At the MACE-MPA-0 (machine-learned potential) level, Sc6O6SeS2 (P-31m) shows a bulk modulus B of 128 GPa.
According to SevenNet-l3i5 (machine-learned potential), the yttrium manganese copper arsenide Y2MnCu4As3 (P-4m2) has a bulk modulus B of 96 GPa.
According to DFT-PBEsol, the Sr-Co-Ag compound Sr4CoAg3 (R-3m) (remark: not the ground state) has a bulk modulus B of 32 GPa.
At the BEEF-vdW level, the Nb-Fe-Pd compound Nb6FePd (Pm-3) shows a bulk modulus B of 188 GPa.
At the DFT-r2SCAN level, the gallium telluride Ga5Te6 (C2/m) shows a bulk modulus B of 48 GPa.
According to DFT-r2SCAN, the rhodium palladium phosphide RhPdP (P4/nmm) has a bulk modulus B of 179 GPa.
At the SevenNet-l3i5+D3(BJ) (machine-learned potential) level, the sodium scandium tin oxide NaScSn2O6 (R3) shows a bulk modulus B of 141 GPa.
At the PET-OMat-S (machine-learned potential) level, LaFeC2 (Cc) shows a bulk modulus B of 135 GPa.
At the MACE-MPA-0 (machine-learned potential) level, the cesium cadmium titanium oxide Cs2CdTiO4 (I-4) shows a bulk modulus B of 37 GPa.
At the PET-OMat-S (machine-learned potential) level, CdBe4S2Se3 (I-4m2) shows a bulk modulus B of 72 GPa.
According to SG4, A15 triniobium germanide has a bulk modulus B of 189 GPa.
At the MACE-MPA-0 (machine-learned potential) level, the Mn-Ru-Pt-Ni compound MnRu2PtNi4 (P4/mmm) shows a bulk modulus B of 222 GPa.
Experimentally, TaSe2 (phase not stated) at ambient pressure has a bulk modulus of 44 GPa. According to rVV10, tantalum(IV) selenide (R3m) (at 6 GPa) has a bulk modulus B of 85 GPa.
At the PET-MAD-S 1.6 (machine-learned potential) level, PdAuAl2 (P4/mmm) shows a bulk modulus B of 144 GPa.
At the PET-OMat-S (machine-learned potential) level, Nb4AlGeC2 (P-6m2) shows a bulk modulus B of 180 GPa.
According to MACE-MPA-0 (machine-learned potential), the Sr-Cd-La compound Sr4Cd5La (P4/mmm) has a bulk modulus B of 27 GPa.
At the SevenNet-0 (machine-learned potential) level, MgTi4Co5 (P4/mmm) shows a bulk modulus B of 146 GPa.
At the DFT-r2SCAN level, the zirconium palladium selenide Zr6PdSe2 (P-62m) shows a bulk modulus B of 126 GPa.
At the MACE-MPA-0 (machine-learned potential) level, the palladium gold carbide Pd5AuC2 (C2) shows a bulk modulus B of 128 GPa.
According to DFT-HSE06, ordered SrCd0.5Zn0.5OSe (P3m1) has a bulk modulus B of 57 GPa.
According to SevenNet-l3i5 (machine-learned potential), the Fe-Pt-Ni compound FePt2Ni (P2/m) has a bulk modulus B of 240 GPa.
At the DFT-PBEsol level, the Co-Pt-Cu compound CoPt4Cu3 (I4/mmm) shows a bulk modulus B of 231 GPa.
At the MACE-MPA-0 (machine-learned potential) level, the W-Rh compound WRh2 (I4/mmm) shows a bulk modulus B of 261 GPa.
According to DFT-r2SCAN, the Ba-Pd-Ag-Ga compound Ba2PdAg3Ga4 (P-4m2) has a bulk modulus B of 55 GPa.
According to r²SCAN+rVV10, GeSb4Se7 (P-3m1) has a bulk modulus B of 38 GPa.
At the PET-MAD-S 1.6 (machine-learned potential) level, the scandium sodium indium selenide Sc2NaInSe4 (P2/m) shows a bulk modulus B of 41 GPa.
At the PET-MAD-S 1.6 (machine-learned potential) level, the cesium silver gold sulfide Cs2AgAuS2 (P-6m2) shows a bulk modulus B of 35 GPa.
At the DFT-PBEsol level, Cu2CdSiSe4 (Ama2) shows a bulk modulus B of 63 GPa.
According to DFT-r2SCAN, Cs2SnCl5Br (I4mm) (in the unit cell of Cs2GeCl5Br) has a bulk modulus B of 16 GPa.
According to HISS, the Nb-W-Pd compound Nb6WPd (I4/mmm) has a bulk modulus B of 214 GPa.
According to DFT-HSE06, lanthanum orthoarsenate (I4_1/amd) (in the unit cell of LaVO4) has a bulk modulus B of 105 GPa.
At the DFT-PBEsol level, TiFe4Ir (F-43m) shows a bulk modulus B of 220 GPa.